Computed values

With r2SCAN, we obtain for YHf2N3 (I4/mmm, #139) a net magnetization of 0.00 μB per atom.

With r2SCAN, we obtain for the (10-11) surface of KLiO2 (P63/mmc) a valence band maximum below the vacuum level of 2.65 eV.

With r2SCAN, we obtain for Ba3(PO4)2 (R-3m) a bulk modulus K of 80 GPa.

In experiments on PtSi (Pnma), the density is 12.4 g/cm³ (MnP type). With r2SCAN, we obtain for orthorhombic platinum monosilicide a mass density of 12.29 g/cc, an energy above the convex hull of competing phases of -32 meV atom⁻¹, a cohesive energy per atom of 5.86 eV/atom and a D(EF) of 0.223 per eV per atom.

Calculations on In2MoS2 (P63/mmc, #194) with vdW-DF-cx yield a formation energy of -0.52 eV/atom.

Calculations on the (10-14) surface of TiNbCN (R3m) with r2SCAN yield a surface energy of 1.59 J m⁻².

Calculations on Sc3MgNbP5 (P63mc, #186) with r2SCAN yield a formation energy of -1.28 eV/atom.

With HSE06, we obtain for LaY(BO3)2 (Pmn21, #31) a net magnetization of 0.00 μB per atom.